We ran PBE on C2GaV (space group #160) (remark: doubtful) and found that its energy of formation is 0.40 eV per atom.